Simulation summary

LDA gives a bismuth-for-germanium substitution (site 1 of 3) in La2Cu4Ge3As [P4mm] (1 out of 9) an electronic DOS in a window of about ±0.4 eV centered on the Fermi energy of 0.299 states/eV per atom.
rSCAN gives the Hf-Cr-Sn compound Hf6CrSn2 [P-62m] an electronic DOS in a window of about ±0.4 eV centered on the Fermi energy of 0.809 states/eV per atom.